CuCdZn5O7 [#160] / PBEsol / cell volume per atom: 12 A^3/atom
HfZr5O6 [P-62m] / SevenNet-0 (machine-learned potential) / C44: 87.88 GPa / Poisson's ratio (Voigt–Reuss–Hill average): 0.361 / aggregate compressional wave velocity VP: 5.886 km/s / polycrystalline transverse sound velocity: 2.747 km/s / θD^el: 394.8 K
Ti6AuIn [#200], pressure: 1.5 GPa / PBEsol+DMFT / largest long-lived d-shell local moment in the paramagnetic state: 0.197 Bohr magnetons / largest unscreened (instantaneous) d-shell local moment: 1.674 Bohr magnetons / quasiparticle mass renormalisation: 1.232
Cu4Ag2Al9 [#12] / WC / density of states N(E) averaged over approximately EF ± 0.4 eV: 0.320 states/eV per atom
FeNi2B [#62], biaxially strained by +1.5% in the (001) plane / SevenNet-0 (machine-learned potential) / elastic strain energy: 2.990 meV/atom / average in-plane stress (tensile positive): 3.267 GPa
Mg4ZnSeTe4 [#8], biaxially strained by +2.25% in the (001) plane / HSE06 / cell volume per atom: 32 A^3/atom
Ag2HgSnSTe3 [#8], biaxially strained by +0.8% in the (010) plane / PBEsol / elastic strain energy: 0.789 meV/atom / average in-plane stress (tensile positive): 0.531 GPa
In2GeO [#122] / r²SCAN (remark: doubtful: the average over energy may be far from the value at the Fermi level itself, and can even change the other way) / density of states N(E) averaged over approximately EF ± 0.2 eV: 0.096 states/eV per atom
cubic cesium lead chloride [#221] / GW (G0W0@PBE) / computed Eg: 3.4 eV
ordered CdSe0.2Te0.8 [#119] / r²SCAN / θD^el: 164.2 K
Ca2Al2S5 [#164] / rev-vdW-DF2 / cell volume per atom: 22 A^3/atom
KNaZnCdBiSb [#156] / r2SCAN+D3(BJ) (remark: doubtful: it includes the strain energy of another functional's geometry) / E_form: -0.4 eV atom⁻¹